First-principles data

gas-phase reaction Ru(cymene) + Si(OH)(NH2)3 → RuH(OSi(NH2)3)(cymene), second reactant: a molecular model of a silanol on nitride; surface modeled: silicon nitride; cymene: p-cymene | PW6B95-D3(BJ)//ωB97X-D3(BJ) (ωB97X-V for some structures) (remark: not checked against measurements; the new group bends back onto the metal, which a surface may not allow) | reaction enthalpy at 298 K: -235.2 kJ/mol
gas-phase protolysis Pt(MeCp)(CH3)3 + CH3C(O)OH → Pt(CH3C(O)O)(CH3)3 + MeCpH, MeCpH: 1-methylcyclopentadiene | PBE0-D3(BJ)//ωB97X-D3(BJ) (remark: the same calculation in ωB97M-V missed its lab check on transition metals' reaction enthalpies) | reaction enthalpy at 298 K: 53.3 kJ/mol
gas-phase oxidative addition of SiHCl3 to Rh(CH2CHCH2)(CO)2 to form RhH(CH2CHCH2)(SiCl3)(CO)2 | PW6B95-D3(BJ)//ωB97X-D3(BJ) (remark: the same calculation in ωB97M-V missed its lab check on transition metals' reaction enthalpies; a species has a lower, rearranged form) | reaction enthalpy at 298 K: -32.5 kJ/mol
gas-phase ligand exchange SiH2(CH3)(N(CH3)2) + H2 → SiH3N(CH3)2 + CH4 | PW6B95-D3(BJ)//ωB97X-D3(BJ) | reaction enthalpy at 298 K: -13.1 kJ/mol
protolytic elimination of CH4 from Ga(CH3)3 + HBr to form Ga(CH3)2Br in the gas phase | ωB97M-V//ωB97X-D3(BJ) | reaction enthalpy at 298 K: -160.0 kJ/mol | Gibbs energy of reaction at 100 °C and 1 bar: -157.3 kJ/mol | Gibbs energy of reaction at 200 °C and 1 bar: -156.6 kJ/mol | Gibbs energy of reaction at 300 °C and 1 bar: -155.8 kJ/mol | Gibbs energy of reaction at 400 °C and 1 bar: -154.8 kJ/mol
gas-phase addition of HF to WOCl4 to form W(OH)Cl4F | PBE0-D3(BJ)//ωB97X-D3(BJ) (remark: not checked against measurements) | reaction enthalpy at 298 K: -3.5 kJ/mol
the gas-phase protolysis WO(NH2)Cl3 + NH3 → WO(NH2)2Cl2 + HCl | PBE0-D3(BJ)//ωB97X-D3(BJ) (remark: the same calculation in ωB97M-V missed its lab check on transition metals' reaction enthalpies) | reaction enthalpy at 298 K: 13.3 kJ/mol
gas-phase reaction Hf(MeCp)2(CH3)2 + Si(OH)(CH3)(OSiH3)2 → Hf(OSi(CH3)(OSiH3)2)(MeCp)(CH3)2 + MeCpH, second reactant: a molecular model of a silanol beside a methyl; surface modeled: a low-k organosilicate; MeCpH: 1-methylcyclopentadiene | ωB97M-V//ωB97X-D3(BJ) (remark: not checked against measurements) | reaction enthalpy at 298 K: -17.8 kJ/mol | Gibbs energy of reaction at 100 °C and 1 bar: -20.4 kJ/mol | Gibbs energy of reaction at 200 °C and 1 bar: -20.3 kJ/mol | Gibbs energy of reaction at 300 °C and 1 bar: -19.9 kJ/mol | Gibbs energy of reaction at 400 °C and 1 bar: -19.4 kJ/mol